Computed values

crystal, system, theory, remark, adsorption energy (negative if bound) [eV]
N2H4 adsorbed on α-cristobalite SiO2(101) with 2.4 –OSi(CH3)3 and 2.4 –OH per nm², "coverage 0.61 × 10¹⁴ cm⁻², molecular state", ωB97M-V//r2SCAN+rVV10, not checked against measurements; one of several forms of this termination, -0.84